DFT results

DFT-PBEsol run on intermetallic Ti3Ir in Fm-3m finished: formation energy per atom = -0.54 eV/atom